rhombohedral Al1 C1 Ti3 in R-3m, Ni_Al, sublattice concentration 1/7 / DFT-PBEsol / substitution energy: 0.91 eV
cubic inverse perovskite Ba3SnN, Ge_Sn, sublattice concentration 1/8 / DFT-PBEsol / electronic DOS in a window of about ±0.4 eV centered on the Fermi energy: 1.105 states/eV per atom
Zr6PdSe2 in P-62m / TM / electronic DOS in a window of about ±0.2 eV centered on the Fermi energy: 0.566 states/eV per atom
monoclinic Ca1 Cu1 La1 Te3 in P2_1/m, (0 0 1) face, 9.6 Å thick film / DFT-PBEsol / specific surface energy: 0.29 J/m²
orthorhombic B2 Ca1 Ir2 in Fddd / DFT (LDA) / theoretical bandgap: 0.00 eV
rhombohedral I2 Rb1 Tl1 in R-3m, (10-10) face, 8.7 Å thick film / optB86b-vdW / VBM depth below vacuum: 5.23 eV
trigonal C1 Hf1 In1 Nb1 in P-3m1, neutral Va_C (next to 6 Nb), 32-atom cell, chemical potentials of the pure elements / DFT-PBEsol / formation enthalpy: 3.32 eV
monoclinic Fe1 P1 Se1 in P2_1/c / hybrid DFT (HSE06) / harmonic mean of the directional hole effective masses: 1.256 m_0